Q: What does r2SCAN meta-GGA give for a vacancy of N in Si2N2O [Cmc21] (net spin 1 μB at charge 0 and 0 μB at charge -1) (remark: the same atoms are lower as another defect; such energies were too low in their lab check)?
A: The vertical emission energy for recombination of a conduction band electron with the defect in charge state 0 is 1.33 eV, the vertical absorption energy for exciting an electron from the defect at charge -1 to the conduction band is 3.80 eV, the vertical transition energy for radiative hole capture, initial charge state -1 is 1.83 eV and the E_opt (vertical), hole photoionization to the valence band from charge 0 is 4.30 eV.

Q: What does B3LYP-D4/C-PCM with 12 explicit outer waters give for In(NO3)(OH)(H2O)4⁺ (aq) (octahedral, singlet, ligand bound by 1 O; ligand, in any protonation state: nitrate)?
A: The dav(In–O_ligand) is 2.252 Å, the mean In–O(hydroxo) distance is 2.100 Å, the d_avg(In–OH₂) is 2.216 Å, the number of H-bonds donated to outer-shell waters is 8 and the number of solute–outer water hydrogen bonds with the solute as acceptor is 5.

Task: estimate the ωB97M-V/SMD//B3LYP-D4 result for the wet-etch step in which aqueous OH⁻ breaks the Si(OH)-Si dimer backbond of the H-capped Si9 cage cut from Si(100) (3 further explicit waters, etchant at 1 mol/L, associative path) (remark: this method missed its lab check).
Answer: Eel(product complex) − Eel(separated reactants) -159.7 kJ mol⁻¹

Q: What does ωB97M-V/SMD//B3LYP-D4 give for the cleavage of the Si–Si bond in the Si cluster model SiH2(OH)-SiH(SiH3)2 by aqueous OH⁻ (3 further explicit waters, etchant at 1 mol/L, direct path with no adduct) (remark: this method missed its lab check)?
A: The electronic energy of the entrance-channel complex relative to the separated-reactant asymptote is -81.9 kJ mol⁻¹, the electronic energy of the first transition state relative to the separated reactants (Si-O forms, Si-Si breaks and H transfer) is -10.4 kJ/mol, the intermediate's electronic energy (after bond scission and attachment of a new group to the center) referenced to the reactants at infinite separation is -109.5 kJ mol⁻¹, the electronic energy of the second saddle point (H transfer) relative to the separated-reactant asymptote is -79.5 kJ mol⁻¹ and the Eel(product complex) − Eel(separated reactants) is -164.6 kJ mol⁻¹.

Q: What does rev-vdW-DF2 give for the band of the O-H stretch of OH bonded to Hf (one mode per cell) at the reacting site before the step O-H* + ZnEt2 → O-ZnEt* + C2H6 on hydroxylated (-111) face of monoclinic-phase HfO2 with singly coordinated OH at 2.3 nm⁻² and bridging OH at 2.3 nm⁻² (1.3 nm² cell)?
A: The average length of the stretching bonds is 0.972 Å.

Q: What does r2SCAN with semicore states give for an O atom (bonded to 4 In at 2.15 to 2.35 Å) in amorphous InGaZnO4 generated with a cooling rate of 3 K/ps (defect-free, quenched sample 5) (remark: such values missed their lab check; a learned potential made the glass)?
A: The ¹⁷O quadrupole coupling C_Q (eQV_zz/h) is 2.98 MHz.

Q: What does ωB97M-V//ωB97X-D3(BJ) give for the gas-phase dissociation GaH3(NH3)⁺ (in loosely held pieces) → GaH2(NH3)⁺ + H (remark: not checked against measurements)?
A: The E_diss at 0 K is 0.54 eV.

Task: estimate the HSE06 on r2SCAN geometries result for a Ga atom (neighbours O at 1.83, 1.83, 1.91, 2.06 and 2.12 Å; nearest metal Ga at 3.11 Å; 5.07 Å from the defect) at an O vacancy holding one H (charge 0; as H on metal; the missing O was bonded to 3 Ga; nearest metals Ga at 1.6 Å, Ga at 2.0 Å, Ga at 2.1 Å, Ga at 3.3 Å and Ga at 3.4 Å) in amorphous-phase Ga2O3 (remark: a learned potential made the glass; this form is never the stable one in HSE06).
Answer: s-orbital spin population in the atom's PAW sphere 0.004 electrons, p-orbital spin population in the atom's PAW sphere 0.003 electrons and local d spin magnetization in the PAW sphere 0.001 electrons

Q: What does HSE06 on r2SCAN+rVV10 geometries give for antipolar orthorhombic (Pbca) HfO2 co-doped with 6.25 cat.% Gd and 6.25 cat.% Ta (stress-free, one quasi-random Hf28Gd2Ta2O64 cell) (remark: not checked against measurements)?
A: The total energy relative to the ferroelectric orthorhombic phase (Pca21) is -12.8 meV per formula unit.

Q: What does a collision-limit estimate on ωB97M-V//PBE0-D3(BJ) give for the gas-phase reaction SiH3(NsBu2) → SiH2(NsBu2) + H (remark: not checked against measurements)?
A: The common logarithm of an upper bound on the high-pressure-limit rate constant in s⁻¹ at 200 °C is -24.6, the common logarithm of an upper bound on the high-pressure-limit rate constant in s⁻¹ at 300 °C is -17.4 and the common logarithm of an upper bound on the high-pressure-limit rate constant in s⁻¹ at 400 °C is -12.3.

Q: What does HSE06 (relaxed in HSE06) give for F on O's site in amorphous In-Ga-Zn oxide (In:Ga:Zn = 4:1:1) (at an O site originally bonded to In at 2.11 Å, In at 2.11 Å, In at 2.11 Å) (remark: a learned potential made the glass; not checked against measurements; one site in one model; may include the glass's own relaxation)?
A: The (-/+) defect level below the bottom of the conduction band is -0.89 eV.

Task: estimate the r2SCAN-D4/SMD//B3LYP-D4 result for HF2⁻-mediated Ti–O bond scission in the TiO2 model cluster Ti(OH)2F-OTi(OH)3 in water (3 further explicit waters, etchant at 1 mol/L, a path on which the metal first binds the new group) (remark: this method missed its lab check; includes the metal's uptake of water; the metal may hold too few waters; forms with a further bridge, which can be much lower, were left out).
Answer: Gibbs free energy of the reactant complex relative to the separated reactants at 25 °C -12.3 kJ mol⁻¹, first transition-state free energy with respect to infinitely separated reactants (titanium–fluorine bond formation and hydrogen transfer, 25 °C) 2.0 kJ mol⁻¹, free energy of intermediate 1 (bond not yet cleaved, new ligand other than water bound to the metal) at 25 °C with respect to the separated reactants -50.4 kJ mol⁻¹, ΔG‡(TS2) with respect to the separated reactants for Ti–F bond formation at 25 °C -27.1 kJ mol⁻¹, ΔG(IM2) relative to isolated reactants (bond unbroken, new metal-bound group other than H₂O, T = 25 °C) -75.3 kJ mol⁻¹ and Gibbs free energy of TS3 (Ti-O bond cleavage) relative to the separated reactants at 25 °C -20.1 kJ mol⁻¹

Task: estimate the r2SCAN + T-matrix and Boltzmann transport result for an aluminum interstitial defect in cubic boron phosphide (charge +3, no free-carrier scattering, 1e20 defects/cm³) (remark: this method missed its lab check on dopants that give free carriers).
Answer: average inverse phonon lifetime due to defects at 1.5 THz 0.044 ns⁻¹, average inverse phonon lifetime due to defects at 2 THz 0.14 ns⁻¹, average inverse phonon lifetime due to defects at 3 THz 0.84 ns⁻¹, average inverse phonon lifetime due to defects at 4 THz 3.4 ns⁻¹, average inverse phonon lifetime due to defects at 6 THz 36 ns⁻¹ and average inverse phonon lifetime due to defects at 8 THz 100 ns⁻¹

Task: estimate the HSE06 hybrid DFT result for platinum incorporated on the silicon sublattice in β-silicon nitride (net spin 1 μB at charge -3 and 0 μB at charge -4) (remark: an unsure charge correction; such values missed their lab check).
Answer: lattice relaxation energy in charge state -3, starting from the relaxed structure of charge state -4 1.15 eV, Huang–Rhys factor in charge state -3, starting from the geometry of charge state -4 43, effective vibrational energy ħΩ of the charge -3 state along the -3/-4 configuration coordinate 23 meV, lattice relaxation energy in charge state -4, starting from the relaxed structure of charge state -3 1.11 eV, Huang–Rhys factor in charge state -4, starting from the geometry of charge state -3 41 and effective vibrational energy ħΩ of the charge -4 state along the -3/-4 configuration coordinate 23 meV

Task: estimate the rev-vdW-DF2 result for atomic I adsorbed on W(110).
Answer: ΔZPE of adsorption 0.02 eV, q_Bader(ads) -0.35 e, ΔWF on adsorption, 1.14 nm² per adsorbate -0.31 eV and highest harmonic wavenumber of the adsorbate 125 cm-1

Q: What does PBEsol ΔSCF on r2SCAN+rVV10 geometries give for a Cl atom (bonded to Si; one of 2 alike) of intact adsorbed SiCl2 on bare Si(100) slab with p(2×2) dimer buckling (coverage 0.85 per nm²) (remark: its lab check passed, but had no case like this; at best metastable, as a reacted form is lower)?
A: The Cl 2p3/2 BE (vs. E_vac of the adsorbate-free surface, one-point calibration to experiment) is 204.34 eV.

Task: estimate the r2SCAN meta-GGA result for a Zn atom (bonded to 5 O; 2.55 Å from the defect) at interstitial H (charge +1; as a hydroxyl; nearest metals Ga at 2.4 Å, Zn at 2.5 Å, Zn at 2.5 Å, Ga at 2.7 Å and Ga at 2.8 Å) in amorphous oxide of Ga and Zn in the atomic ratio 2:1 (remark: such values missed their lab check; a learned potential made the glass).
Answer: C_Q (e²qQ/h) of ⁶⁷Zn -26.6 MHz and EFG asymmetry parameter η 0.48

Task: estimate the r2SCAN+rVV10 result for an N atom (in C10H31N5Ta; bonded to 2 C and Ta; one of 4 alike) of reacted Ta(NMe2)5 (turned into C10H31N5Ta (with H from the slab, on O)) on OH-terminated α-cristobalite SiO2(101) bearing 4.9 single Si–OH groups per square nanometer (coverage 0.61 per nm²) (remark: other products may be lower).
Answer: nitrogen–carbon bond length 1.45 Å, nitrogen–tantalum bond length 2.04 Å and vertical offset Δz from the highest non-H atom of the pre-adsorption surface 3.9 Å

Task: estimate the LC-ωPBE-D3(BJ)/SMD//B3LYP-D4 result for the aqueous cleavage of the Sn-O bond of Sn(OH)3-OGa(OH)2(H2O) (a cluster model of an oxide of In, Ga, Zn or Sn, such as IGZO or ITO) by OH⁻ (3 further explicit waters, etchant at 1 mol/L, hydrolysis) (remark: this method missed its lab check; the metal has fewer neighbors than in many solids, so may react far more easily than its film; the metal may hold too few waters; ωB97M-V's barriers on metals are below measured ones; forms with a further bridge, which can be much lower, were left out).
Answer: Gibbs free energy barrier at 25 °C (largest rise from the reactants or any preceding minimum) 46.1 kJ mol⁻¹ and log10 of the Eyring rate constant per bond (s⁻¹) at 25 °C and 1 M etchant 4.7

Q: What does r2SCAN ΔSCF on r2SCAN+rVV10 geometries give for a C atom (bonded to F and 2 C; one of 2 alike) of intact adsorbed hexafluorobutadiene on pristine TiN (100) facet (coverage 0.86 per nm²) (remark: not checked against measurements; partly dissociated, with a bond stretched by over 18%; at best metastable, as a reacted form is lower)?
A: The core-level C 1s binding-energy shift (relative to C bonded to 2 C and F in gaseous C4F6, after adding the adsorbate-free surface's work function) is -4.94 eV, the initial-state part of the C 1s shift (relative to C bonded to 2 C and F in gaseous C4F6, after adding the adsorbate-free surface's work function) is -1.84 eV and the final-state (screening) part of the C 1s shift (relative to C bonded to 2 C and F in gaseous C4F6, after adding the adsorbate-free surface's work function) is -3.10 eV.

Q: What does r2SCAN meta-GGA give for the bcc Mo Σ9(114)[1-10] symmetric tilt grain boundary containing interstitial B (one B atom per 0.21 nm² of boundary, pulled along its normal at 0 K with the lateral lattice held, 36-site bicrystal 4.5 Å across at its narrowest with boundaries 14 Å apart, strain counted from the clean bicrystal's length)?
A: The distance between the Mo-Mo neighbours that the load stretches most (at 0% strain) is 3.16 Å and the maximum void radius (center to nearest nucleus) at 0% strain is 1.9 Å.

Task: estimate the ωB97M-V//ωB97X-D3(BJ) result for the reaction of HfF4 with HCOOH to form Hf(HCOO)F3 and HF in the gas phase (remark: this method missed its lab check on activation energies; the saddle lies below the separated products).
Answer: activation enthalpy ΔH‡ at 298 K for the singlet pathway from isolated reactants -19.5 kJ mol⁻¹

Task: estimate the r2SCAN+rVV10 result for the reaction O-H* + Ru(tmm)(CO)3 → O-Ru(CO)3(tmm·H)* (Ru(tmm)(CO)3 = tricarbonyl(trimethylenemethane)ruthenium) at a full inhibitor layer of butanethiol (bound by BuSH + OH* → C4H9S* + H2O; 3.1 per nm²), less one molecule per cell, on amorphous Ta2O5 surface with an OH density of 4.7 nm⁻² (1.27 nm² cell) (remark: an unconfirmed saddle; one patch of a glass that a learned potential made; the slab has a lower form).
Answer: reacting H-C distance at the transition state 1.34 Å, reacting Ru-O distance at the transition state 3.22 Å, reacting O-H distance at the transition state 1.38 Å and reacting Ru-C distance at the transition state 2.39 Å

Task: estimate the harmonic transition-state theory on rev-vdW-DF2 result for cyclo[CCCH2CH2CCHCH2CH]* → cyclo[CCCH2CH2CCCH2CH]* + H* on Ru(0001) (remark: this method missed its lab check on barriers).
Answer: log10(k1/s⁻¹), forward step, T = 200 °C 11.3, log10(k1/s⁻¹), forward step, T = 300 °C 11.7, log10(k1/s⁻¹), forward step, T = 400 °C 11.9 and log10(k_rev/s⁻¹) at 300 °C, per site at unit coverages 7.4

Task: estimate the ωB97M-V//ωB97X-D3(BJ) result for the gas-phase dissociative ionization e⁻ + Ta(NtBu)(NEt2) → Ta(NEt2)⁺ (rearranged) + NtBu + 2 e⁻ (remark: not checked against measurements; a ground state's spin is unsure).
Answer: thermochemical onset at 0 K 12.27 eV

Q: What does DFT (PBEsol) give for rutile TiO2 with 4 Ti replaced by Te in a supercell of 8 formula units (one quasi-random cell, stress-free, space group P1, the ideal rutile cell's axes a ≤ b, single domain at 0 K and fixed strain) (remark: the same calculation in r2SCAN+rVV10 missed its lab check; functionals give different forms of the rutile cell; the cell is polar, so this may be a frozen ferroelectric's response; undoped rutile TiO2 comes out much too soft)?
A: The isotropic average of the static dielectric tensor is 37.1, the zero-frequency relative permittivity along a is 32.6, the εb(0) is 30.1 and the static dielectric constant along c is 48.6.

Task: estimate the harmonic transition-state theory on RPBE//rev-vdW-DF2 result for cyclo[CH(SiH3)CHCHCHCH](ads) → cyclo[CH(SiH2)CHCHCHCH](ads) + H(ads) over Si-terminated CoSi2 (111) (remark: DFT didn't follow the whole path).
Answer: log10(k_rev/s⁻¹) at 300 °C, per site at unit coverages 1.1 and log10 of the reactive sticking probability at 300 °C -15.5

Task: estimate the r2SCAN meta-GGA result for zb-AlN:Cr with Cr on 16.7% of cation sites (stress-free, one quasi-random Al40Cr8N48 cell) (remark: not checked against measurements).
Answer: energy relative to the wurtzite-type (B4) structure 26.6 meV per formula unit

Task: estimate the scalar-relativistic PBE0 result for an isolated pair of neutral Co and I atoms (lowest electronic state found, relative to the separate atoms) (remark: not checked against measurements).
Answer: pair potential V(r) at r = 2.2 Å -2.544 eV

Q: What does HSE06 on r2SCAN geometries give for an O atom (neighbours Zn at 1.96 Å (which has 4 O), Zn at 1.98 Å (4 O), Zn at 1.98 Å (4 O), Zn at 2.07 Å (4 O); 2.46 Å from the defect) with the most spin in its sphere at interstitial H (charge 0; as H on metal; nearest metals Zn at 1.7 Å, Zn at 1.8 Å, Zn at 3.1 Å, Zn at 3.3 Å and Ga at 3.3 Å) in amorphous oxide of Ga and Zn in the atomic ratio 1:5 (remark: a learned potential made the glass; the structure isn't a minimum in HSE06; this form is never the stable one in HSE06)?
A: The oxygen-17 isotropic hyperfine coupling (HFC) is -27.0 MHz, the smallest-magnitude principal value of the ¹⁷O hyperfine tensor is 14.0 MHz, the intermediate-magnitude principal value of the ¹⁷O hyperfine tensor is 15.0 MHz and the ¹⁷O hyperfine principal value (largest in magnitude) is -112 MHz.

Task: estimate the r2SCAN+rVV10 result for the reaction Si-O + HF → Si-F + H-O of one molecule with one Si-O bond in BSG (Si30B8O72, B:Si = 4:15) (at one 1.63 Å bond picked as typical, with the attacked Si bonded to 4 O, and the leaving O to 2 Si at an angle of 126° to the bond, in the product) (remark: the glass is a bond-switching model).
Answer: interatomic distance from the attacked Si center to the leaving-group O 3.00 Å, interatomic distance from the attacked Si center to the F of the reacting molecule 1.61 Å, distance between the F of the molecule and the transferred H 2.16 Å and distance between the leaving O and the transferred H 0.96 Å

Task: estimate the PBE0-D3(BJ)//ωB97X-D3(BJ) result for gaseous C2F5CN (name: pentafluoropropionitrile) (remark: not checked against measurements; DFT may falsely share the charge between the ion's pieces).
Answer: adiabatic ionization energy (the cation is much stretched) 12.01 eV